| Crystal | Symmetry | System | Functional | Antiferromagnetic ordering temperature T_N by HSE06 total-energy mapping [K] |
|---|---|---|---|---|
| PdFe₂MgO₆ | R3 | transition: Néel | HSE06 fit to orders, Monte Carlo | 106 |